First-principles data

Q: What does HSE06 on r2SCAN geometries give for an O atom (neighbours Ga at 1.89 Å (which has 4 O), In at 2.12 Å (3 O), In at 2.15 Å (5 O); 3.39 Å from the defect) at an O vacancy (charge 0; the missing O was bonded to 2 In and 2 Zn; nearest metals In at 1.5 Å, Zn at 2.3 Å, In at 2.3 Å, Zn at 3.3 Å and Ga at 3.4 Å) in amorphous InGaZnO4 of low density (5.24 g/cm³) (remark: such values missed their lab check; a learned potential made the glass)?
A: The ¹⁷O C_Q is 2.71 MHz and the asymmetry parameter of the nuclear quadrupole interaction is 0.34.